formula	space group	theory	result
CaRu6P4	P-6m2	DFT (r2SCAN)	ruthenium 4d occupation number per atom 7.4; ruthenium 4d band centre (filled states only, Fermi level at zero) -2.68 eV; phosphorus 3p occupation number per atom 3.4; phosphorus 3p band centre (filled states only, Fermi level at zero) -4.95 eV
V3W2Mo	Cmmm	DFT (r2SCAN)	vanadium 3d occupation number per atom 3.9; vanadium 3d band centre (filled states only, Fermi level at zero) -1.48 eV; tungsten 5d occupation number per atom 5.0; tungsten 5d band centre (filled states only, Fermi level at zero) -2.44 eV; molybdenum 4d occupation number per atom 5.3; molybdenum 4d band centre (filled states only, Fermi level at zero) -2.38 eV
DyFe6Ge6	Cmcm	DFT (r2SCAN)	dysprosium 5d occupation number per atom 2.6; dysprosium 5d band centre (filled states only, Fermi level at zero) -3.54 eV; iron 3d occupation number per atom 6.8; iron 3d band centre (filled states only, Fermi level at zero) -2.93 eV; germanium 4s occupation number per atom 1.4; germanium 4s band centre (filled states only, Fermi level at zero) -9.36 eV
CrCo5	Amm2	DFT (r2SCAN)	chromium 3d occupation number per atom 5.1; chromium 3d band centre (filled states only, Fermi level at zero) -2.58 eV; cobalt 3d occupation number per atom 7.8; cobalt 3d band centre (filled states only, Fermi level at zero) -2.67 eV
Zr3Co2AuAl3	P-62m	DFT (r2SCAN)	zirconium 4d occupation number per atom 3.1; zirconium 4d band centre (filled states only, Fermi level at zero) -2.23 eV; cobalt 3d occupation number per atom 7.8; cobalt 3d band centre (filled states only, Fermi level at zero) -2.12 eV; gold 5d occupation number per atom 9.5; gold 5d band centre (filled states only, Fermi level at zero) -6.36 eV
UCuPO	P4/nmm	DFT (r2SCAN)	phosphorus 3p occupation number per atom 3.9; centroid of the occupied P 3p PDOS (E_VBM = 0) -3.80 eV; oxygen 2p occupation number per atom 4.6; centroid of the occupied O 2p PDOS (E_VBM = 0) -5.39 eV
Zr3Ru5Si2	P4/mbm	DFT (r2SCAN)	zirconium 4d occupation number per atom 2.8; zirconium 4d band centre (filled states only, Fermi level at zero) -2.58 eV; ruthenium 4d occupation number per atom 7.4; ruthenium 4d band centre (filled states only, Fermi level at zero) -2.74 eV; silicon 3p occupation number per atom 2.7; silicon 3p band centre (filled states only, Fermi level at zero) -4.58 eV
Tl2ScPaTe4	P2/m	r²SCAN+rVV10	thallium 6s occupation number per atom 1.9; thallium 6s band centre (filled states only, Fermi level at zero) -6.02 eV; thallium 6p occupation number per atom 1.1; scandium 3d occupation number per atom 1.7; scandium 3d band centre (filled states only, Fermi level at zero) -2.83 eV; protactinium 6d occupation number per atom 2.6
Rh3IrSn4	Pm	DFT (r2SCAN)	rhodium 4d occupation number per atom 8.5; rhodium 4d band centre (filled states only, Fermi level at zero) -2.36 eV; iridium 5d occupation number per atom 8.2; iridium 5d band centre (filled states only, Fermi level at zero) -2.55 eV; tin 5s occupation number per atom 1.4; tin 5s band centre (filled states only, Fermi level at zero) -7.66 eV
Rh2SbO6	P4_2/mnm	DFT (r2SCAN)	oxygen 2p occupation number per atom 4.9; oxygen 2p band centre (filled states only, Fermi level at zero) -4.54 eV
Na3MnV2Se6	C2/m	DFT (r2SCAN)	manganese 3d occupation number per atom 5.3; manganese 3d band centre (filled states only, Fermi level at zero) -3.62 eV; vanadium 3d occupation number per atom 3.7; vanadium 3d band centre (filled states only, Fermi level at zero) -1.68 eV; selenium 4p occupation number per atom 4.9; selenium 4p band centre (filled states only, Fermi level at zero) -2.97 eV
ThCr2Si2-type PrCo2P2	-	DFT (r2SCAN)	praseodymium 5d occupation number per atom 2.4; praseodymium 5d band centre (filled states only, Fermi level at zero) -3.05 eV; cobalt 3d occupation number per atom 8.0; cobalt 3d band centre (filled states only, Fermi level at zero) -2.32 eV; phosphorus 3p occupation number per atom 3.7; phosphorus 3p band centre (filled states only, Fermi level at zero) -4.63 eV
Y10SiSb5	Pmc2_1	r²SCAN+rVV10	antimony 5p occupation number per atom 3.8; antimony 5p band centre (filled states only, Fermi level at zero) -3.11 eV
CuAsS2	R-3	DFT (r2SCAN)	copper 3d occupation number per atom 9.7; centroid of the occupied Cu 3d PDOS (E_VBM = 0) -1.97 eV; arsenic 4s occupation number per atom 1.8; centroid of the occupied As 4s PDOS (E_VBM = 0) -10.99 eV; arsenic 4p occupation number per atom 2.8; sulfur 3p occupation number per atom 4.6
Rb6AtCl5	C2/m	r²SCAN+rVV10	rubidium 4p occupation number per atom 6.0; centroid of the occupied Rb 4p PDOS (E_VBM = 0) -9.21 eV; astatine 6p occupation number per atom 5.7; centroid of the occupied At 6p PDOS (E_VBM = 0) -0.10 eV; chlorine 3p occupation number per atom 5.8; centroid of the occupied Cl 3p PDOS (E_VBM = 0) -1.26 eV
UHCl2	P6_3/mmc	r²SCAN+rVV10	uranium 6d occupation number per atom 1.7; centroid of the occupied U 6d PDOS (E_VBM = 0) -5.23 eV; uranium 5f occupation number per atom 3.2; centroid of the occupied U 5f PDOS (E_VBM = 0) -0.21 eV; hydrogen 1s occupation number per atom 1.0; centroid of the occupied H 1s PDOS (E_VBM = 0) -4.38 eV
chlorothiazide (C7H6O4N3S2Cl)	P1	r²SCAN+rVV10	carbon 2p occupation number per atom 2.7; centroid of the occupied C 2p PDOS (E_VBM = 0) -5.06 eV; hydrogen 1s occupation number per atom 0.6; centroid of the occupied H 1s PDOS (E_VBM = 0) -6.66 eV; oxygen 2p occupation number per atom 4.8; centroid of the occupied O 2p PDOS (E_VBM = 0) -3.14 eV
NiPtCuIn	F-43m	DFT (r2SCAN)	nickel 3d occupation number per atom 9.0; nickel 3d band centre (filled states only, Fermi level at zero) -1.41 eV; platinum 5d occupation number per atom 9.1; platinum 5d band centre (filled states only, Fermi level at zero) -3.62 eV; copper 3d occupation number per atom 9.7; copper 3d band centre (filled states only, Fermi level at zero) -2.65 eV
SrRuZn2Ga	P4/mmm	DFT (r2SCAN)	gallium 4p occupation number per atom 2.6; gallium 4p band centre (filled states only, Fermi level at zero) -2.23 eV
LaNiGe2	Cmcm	DFT (r2SCAN)	lanthanum 5d occupation number per atom 2.2; lanthanum 5d band centre (filled states only, Fermi level at zero) -2.71 eV; lanthanum 4f occupation number per atom 0.2; lanthanum 4f band centre (filled states only, Fermi level at zero) -1.78 eV; nickel 3d occupation number per atom 8.9; nickel 3d band centre (filled states only, Fermi level at zero) -2.14 eV
LiBeInBr4	P2_1/m	r²SCAN+rVV10	indium 5s occupation number per atom 1.9; centroid of the occupied In 5s PDOS (E_VBM = 0) -2.11 eV; indium 5p occupation number per atom 0.7; bromine 4p occupation number per atom 5.4; centroid of the occupied Br 4p PDOS (E_VBM = 0) -2.21 eV
TaMoN	P4/nmm	DFT (r2SCAN)	tantalum 5d occupation number per atom 3.4; tantalum 5d band centre (filled states only, Fermi level at zero) -4.20 eV; molybdenum 4d occupation number per atom 5.1; molybdenum 4d band centre (filled states only, Fermi level at zero) -2.84 eV; nitrogen 2p occupation number per atom 4.2; nitrogen 2p band centre (filled states only, Fermi level at zero) -6.25 eV
Pd8Sb2As	C2/m	DFT (r2SCAN)	palladium 4d occupation number per atom 9.3; palladium 4d band centre (filled states only, Fermi level at zero) -3.08 eV; antimony 5s occupation number per atom 1.5; antimony 5s band centre (filled states only, Fermi level at zero) -10.49 eV; antimony 5p occupation number per atom 3.2; antimony 5p band centre (filled states only, Fermi level at zero) -4.58 eV
Au8In2Sb	C2/m	DFT (r2SCAN)	gold 5d occupation number per atom 9.7; gold 5d band centre (filled states only, Fermi level at zero) -4.45 eV; indium 5s occupation number per atom 1.4; indium 5s band centre (filled states only, Fermi level at zero) -5.87 eV; indium 5p occupation number per atom 2.3; indium 5p band centre (filled states only, Fermi level at zero) -3.84 eV
La3Rh2Zn4	C2/m	DFT (r2SCAN)	zinc 3d occupation number per atom 9.9; zinc 3d band centre (filled states only, Fermi level at zero) -7.41 eV
Ba2MgAl7	P-4m2	DFT (r2SCAN)	barium 5p occupation number per atom 5.9; barium 5p band centre (filled states only, Fermi level at zero) -13.53 eV; aluminum 3p occupation number per atom 2.5; aluminum 3p band centre (filled states only, Fermi level at zero) -2.58 eV
Sc2CoPt	P4/mmm	DFT (r2SCAN)	scandium 3d occupation number per atom 1.9; scandium 3d band centre (filled states only, Fermi level at zero) -2.36 eV; cobalt 3d occupation number per atom 7.9; cobalt 3d band centre (filled states only, Fermi level at zero) -2.04 eV; platinum 5d occupation number per atom 9.0; platinum 5d band centre (filled states only, Fermi level at zero) -3.82 eV
Li3Cu2W4O16	P1	DFT (r2SCAN)	copper 3d occupation number per atom 9.1; centroid of the occupied Cu 3d PDOS (E_VBM = 0) -2.58 eV; tungsten 5d occupation number per atom 3.1; centroid of the occupied W 5d PDOS (E_VBM = 0) -4.74 eV; oxygen 2p occupation number per atom 4.9; centroid of the occupied O 2p PDOS (E_VBM = 0) -3.10 eV
Y3Pt3InSn2	Amm2	DFT (r2SCAN)	indium 5p occupation number per atom 2.3; indium 5p band centre (filled states only, Fermi level at zero) -2.72 eV; tin 5s occupation number per atom 1.3; tin 5s band centre (filled states only, Fermi level at zero) -7.97 eV; tin 5p occupation number per atom 2.9; tin 5p band centre (filled states only, Fermi level at zero) -3.17 eV
SrLaAgSi3	Fmmm	DFT (r2SCAN)	silicon 3p occupation number per atom 3.2; silicon 3p band centre (filled states only, Fermi level at zero) -3.18 eV
Ge2MoF8	P-1	r²SCAN+U+rVV10	fluorine 2p occupation number per atom 5.5; centroid of the occupied F 2p PDOS (E_VBM = 0) -4.44 eV
SrFeF4	I4/mcm	r²SCAN+U	iron 3d occupation number per atom 6.1; centroid of the occupied Fe 3d PDOS (E_VBM = 0) -3.49 eV; fluorine 2p occupation number per atom 5.8; centroid of the occupied F 2p PDOS (E_VBM = 0) -4.54 eV